DFT results

Task: estimate the r2SCAN+U+rVV10 result for MnClF [Pmn21].
Answer: largest atomic moment 4.25 μB, magnetisation 0.00 T and lead of parallel spins over the best other order -17 meV per magnetic atom